DFT (r2SCAN) predicts that VCr3S4 [#2] has a volume of 16.2 Å³/atom.
r2SCAN+rVV10 gives ThBiEuO5 [#129] a volume of 15.4 Å³/atom.
DFT (r2SCAN) gives Ga4PdMn [#125] a volume of 16.4 Å³/atom.
r2SCAN+U predicts that OsMn2NiO6 [#1] has a volume of 10.6 Å³/atom.
DFT (PBE) gives Fe2O2(CO3) [Imm2] a volume of 11.3 Å³/atom.
r2SCAN+U predicts that Fe2Pb2O5 [#43] has a volume of 16.2 Å³/atom.
r2SCAN+rVV10 predicts that CuCoO4H2 [#26] has a volume of 7.5 Å³/atom.
DFT (PBE) gives full-Heusler GaNbFe2 [#225] a volume of 12.9 Å³/atom.
DFT (PBE) predicts that Ga2Zn3Te2O12 [#5] has a volume of 12.4 Å³/atom.
r2SCAN+U gives GaMn2KO6 [#63] a volume of 13.9 Å³/atom.
r2SCAN+rVV10 gives VAgCl4 [#74] a volume of 24.6 Å³/atom.
DFT (r2SCAN) gives B8Se12S3I6 [#11] a volume of 30.9 Å³/atom.
r2SCAN+D4 predicts that P3O5F3 [#8] has a volume of 15.5 Å³/atom.
DFT (r2SCAN) predicts that CeAlSi2 [P-3m1] has a volume of 20.9 Å³/atom.
DFT (PBE) predicts that LiBeBr3 [Cmc21] has a volume of 26.7 Å³/atom.
DFT (r2SCAN) gives Ru2Cr2C [#164] a volume of 11.3 Å³/atom.